Calculated properties

Compound & Space group & Case & Theory & Remark & Result \\
\hline
baddeleyite (ZrO$_2$) & - & Al–C complex (Al$_{\mathrm{Zr}}$–C$_{\mathrm{O}}$) & r2SCAN & - & (3+/2+) triple donor level above the valence band 2.28 eV; (2+/1+) double donor level above the valence band 2.55 eV; (1+/3−) transition level above the valence band 2.83 eV \\
Si$_2$N$_2$O & Cmc2$_1$, orthorhombic & B–P complex (B$_{\mathrm{Si}}$–P$_{\mathrm{Si}}$) & HSE06 & - & (1+/0) donor level above the valence band 0.25 eV; donor ionization energy (1+/0) 6.35 eV; (0/2−) transition level above the valence band 5.28 eV; (0/2−) transition level below the conduction band 1.32 eV \\
Bi3InSn2Se8 & C2/m & Bi vacancy, site 2a at 0 0 0 & r2SCAN+rVV10 with HSE06 band edges & further charges may be stable & acceptor ionization energy (0/1−) 0.00 eV; (0/1−) acceptor level below the conduction band 0.65 eV; (1−/2−) double acceptor level above the valence band 0.01 eV; (1−/2−) double acceptor level below the conduction band 0.64 eV; (2−/3−) triple acceptor level above the valence band 0.03 eV; (2−/3−) triple acceptor level below the conduction band 0.62 eV \\
WO$_2$Cl$_2$ & Pmc2$_1$, orthorhombic & N dopant on an O site (N$_{\mathrm{O}}$), Wyckoff position 2a (0, 0.49, 0.48) & HSE06 & - & (3+/2+) triple donor level above the valence band 0.76 eV; (3+/2+) triple donor level below the conduction band 2.43 eV; (2+/1+) double donor level above the valence band 1.46 eV; (2+/1+) double donor level below the conduction band 1.74 eV; (1+/1−) transition level above the valence band 1.54 eV; (1+/1−) transition level below the conduction band 1.66 eV \\
macedonite (PbTiO$_3$) & - & Fe interstitial (Fe$_{\mathrm{i}}$) & r2SCAN with HSE06 band edges & further charges may be stable & (4+/3+) transition level above the valence band 0.28 eV; (4+/3+) transition level below the conduction band 2.78 eV; (3+/2+) triple donor level above the valence band 1.38 eV; (3+/2+) triple donor level below the conduction band 1.68 eV; (2+/1+) double donor level above the valence band 2.20 eV; (2+/1+) double donor level below the conduction band 0.86 eV \\
Sr$_2$Bi$_2$O$_2$Se$_3$ & C2/m, monoclinic & N dopant on a Se site (N$_{\mathrm{Se}}$), Wyckoff position 2a (0, 0, 0) & HSE06 & - & (1+/1−) transition level above the valence band 0.28 eV; (1+/1−) transition level below the conduction band 1.41 eV \\
InAsF$_6$ & R$\bar{3}$, rhombohedral & F-site vacancy (V$_{\mathrm{F}}$) & r2SCAN with HSE06 band edges & further charges may be stable & (1+/0) donor level above the valence band 0.95 eV; donor ionization energy (1+/0) 3.83 eV; acceptor ionization energy (0/1−) 1.82 eV; (0/1−) acceptor level below the conduction band 2.96 eV \\
orthorhombic MgSiN$_2$ & - & N-site vacancy (V$_{\mathrm{N}}$), Wyckoff position 4a (0.11, 0.16, 0.42) & r2SCAN with HSE06 band edges & - & acceptor ionization energy (0/1−) 4.34 eV; (0/1−) acceptor level below the conduction band 1.19 eV; (1−/2−) double acceptor level above the valence band 5.52 eV; (1−/2−) double acceptor level below the conduction band 0.01 eV \\
4H-SiC & P63mc & Be on Si's site next to Mg on Si's site & r2SCAN & Be_Si–Mg_Si(-4) may not be converged & (3−/4−) transition level above the valence band 2.28 eV \\
C$_{15}$H$_{15}$NO$_8$ & P$\bar{1}$, triclinic & Cl dopant on an O site (Cl$_{\mathrm{O}}$), 2i site at (0.24, 0.18, 0.46) & HSE06 & - & (1+/0) donor level above the valence band 0.47 eV; donor ionization energy (1+/0) 2.80 eV; acceptor ionization energy (0/1−) 2.50 eV; (0/1−) acceptor level below the conduction band 0.77 eV \\
Mg2ZnS3 & Cc & S vacancy, site 4a at 0.38 0.08 0.13 & DD-RSH-CAM & - & (2+/0) transition level above the valence band 2.83 eV; (2+/0) transition level below the conduction band 2.22 eV; acceptor ionization energy (0/1−) 4.48 eV; (0/1−) acceptor level below the conduction band 0.57 eV; (1−/2−) double acceptor level above the valence band 4.72 eV; (1−/2−) double acceptor level below the conduction band 0.33 eV \\
AgCdInSe3 & Cm & Ag on Cd's site & HSE06 & - & acceptor ionization energy (0/1−) 0.06 eV; (0/1−) acceptor level below the conduction band 0.68 eV \\
monoclinic Ga$_2$O$_3$ & - & Ge–H complex (Ge$_{\mathrm{Ga}}$–H$_{\mathrm{i}}$) & r2SCAN & - & (2+/0) transition level above the valence band 2.83 eV \\
chalcopyrite ZnSnN$_2$ & - & Sn-site vacancy (V$_{\mathrm{Sn}}$) & HSE06 & - & (2+/1+) double donor level above the valence band 1.14 eV; (2+/1+) double donor level below the conduction band 0.03 eV; (1+/0) donor level above the valence band 1.17 eV; donor ionization energy (1+/0) 0.00 eV \\
CaIn2O4 & Fd-3m & N on O's site & HSE06 & - & (3+/1+) transition level above the valence band 0.35 eV; (3+/1+) transition level below the conduction band 3.21 eV; (1+/0) donor level above the valence band 0.96 eV; donor ionization energy (1+/0) 2.60 eV; acceptor ionization energy (0/1−) 2.15 eV; (0/1−) acceptor level below the conduction band 1.41 eV \\
orthorhombic SiAs2 & Pbam & O on As's site, site 4g at 0.17 0.29 0 & HSE06 & - & (1+/0) donor level above the valence band 0.43 eV; donor ionization energy (1+/0) 1.07 eV; acceptor ionization energy (0/1−) 0.99 eV; (0/1−) acceptor level below the conduction band 0.51 eV \\